Simulation summary

Q: What does optB88-vdW on rev-vdW-DF2 geometries give for an ordered monolayer of the amine C4H11N (R-NH2 → RNH2*, R = butyl) on bare tetragonal SrTiO3(001), TiO2-ended (molecular coverage 4.95 nm⁻², 3 per periodic cell) (remark: not checked against measurements)?
A: The reaction energy per molecule (from the uncoated surface and the gas, negative if favourable) is -1.49 eV.

Task: estimate the r2SCAN molecular dynamics result for the recoil ejection of SiF3 from the surface of H-terminated Si(110) (one H per surface Si) after addition of 3.2 HF per nm² (5.712 eV center-of-mass recoil of SiF3 along the outward normal, with its Si atom 0.97 Å below the highest atom and 1 Si-Si bond to the substrate, cell area 1.25 nm², T = 0 K, one trajectory).
Answer: force pulling the SiF3 back (at 14.8 fs) 2.08 eV/Å, force pulling the SiF3 back (at 31.3 fs) 2.27 eV/Å, force pulling the SiF3 back (at 49.3 fs) 1.99 eV/Å, force pulling the SiF3 back (at 70.3 fs) 1.85 eV/Å, force pulling the SiF3 back (at 97.3 fs) 1.06 eV/Å and force pulling the SiF3 back (at 133.3 fs) 0.29 eV/Å

Task: estimate the harmonic transition-state theory on optB88-vdW//rev-vdW-DF2 result for the loss of H from Ir(acac)(CO)2* to give Ir(CH3C(O)CC(CH3)O)(CO)2* and H* on Ir(211) precovered by O at 7.7 per nm² (1.82 nm² cell, acac: acetylacetonate) (remark: the same calculation in rev-vdW-DF2 missed its lab check on clean surfaces' barriers; an adsorbed state may be short-lived; it may split as it lands; may be too fast, as any rise to the separated fragments isn't counted).
Answer: log10 of the forward rate constant in s⁻¹ (200 °C) 1.9, log10 of the forward rate constant in s⁻¹ (300 °C) 4.0 and log10 of the forward rate constant in s⁻¹ (400 °C) 5.4

Task: estimate the ωB97M-V//r2SCAN+rVV10 result for the reaction C2H5* + H* → C2H6(g) (recombinative desorption) at two top atoms that face each other across a trough (Al-C2H5 and Sb-H) on AlSb (110) surface, otherwise clean (1.61 nm² slab cell) (remark: r2SCAN+rVV10 missed its lab check on barriers).
Answer: activation barrier 1.26 eV and reverse barrier (from the adsorbed products) 2.07 eV

Task: estimate the TASK on r2SCAN geometries result for ZnO (P63mc) with Pb on 6.25% of the Zn sites (2.6×10²¹ cm⁻³) (periodic array of neutral dopants, at the undoped r2SCAN lattice, no spin-orbit coupling) (remark: not checked against measurements).
Answer: shift on doping of the lowest level into which the valence band edge splits -0.507 eV, spectral weight of the lowest level into which the valence band edge splits 8 %, shift on doping of the second-lowest level into which the valence band edge splits 0.085 eV and spectral weight of the second-lowest level into which the valence band edge splits 77 %

Q: What does HSE give for monoclinic (P21/c) HfO2 with Al on 3.12% of the cation sites, Sc on 3.12% of the cation sites and compensating vacancies on 1.56% of the O sites (stress-free, one quasi-random Hf30AlScO63 cell)?
A: The mean static permittivity (at fixed strain) is 17.0, the lowest principal static permittivity (at fixed strain) is 14.8, the middle principal static permittivity (at fixed strain) is 17.7 and the highest principal static permittivity (at fixed strain) is 18.5.

Task: estimate the r2SCAN+rVV10 result for a C atom (bonded to 3 H and N; one of 8 alike) of intact adsorbed Hf(NMe2)4 on Si0.5Ge0.5(100) passivated with OH on the Si end and H on the Ge end of every dimer, switching sides from one dimer to the next in the row (adsorbed at an areal density of 0.82/nm²) (remark: one random arrangement of the alloy; at best metastable, as a reacted form is lower).
Answer: shortest bond length C-H 1.09 Å, longest bond length C-H 1.10 Å, bond length C-N 1.45 Å and height above the adsorbate-free surface's top heavy atom 3.8 Å

Q: What does harmonic transition-state theory on rev-vdW-DF2 give for the reaction SiH4* + F* → SiH3* + HF* on Si-terminated IrSi(011) (axes b < a < c) precovered with 5.1 F per nm² (simulation cell of 1.57 nm² in the surface plane) (remark: this method missed its lab check on clean surfaces' barriers; an adsorbed state may be short-lived; it may split as it lands; the surface itself rearranges; the layer rearranges into a higher form than its reference, and a lower one may exist; the barrier may be too high, as the path starts above the reactants' lowest state; DFT didn't follow the whole path)?
A: The log10 of the forward rate constant in s⁻¹ (200 °C, per site at unit coverages) is 2.1, the log10 of the forward rate constant in s⁻¹ (300 °C, per site at unit coverages) is 3.8 and the log10 of the forward rate constant in s⁻¹ (400 °C, per site at unit coverages) is 5.0.